Simulation summary

crystal & symmetry & system & method & theoretical band gap E_g [eV] \\
\hline
CaZnCd2F8 (calcium zinc cadmium fluoride) & Immm, No. 71 & - & HSE06@PBE & 5.72 \\
Cu3GaN (copper gallium nitride) & Pm-3m, No. 221 & under 10 GPa & PBEsol & 0.00 \\
In5P4As & Imm2, No. 44 & - & PBE0@PBE & 1.40 \\
CsCaF3 & Pm-3m & on the lattice of CsPbF3 & HSE06 & 8.05 \\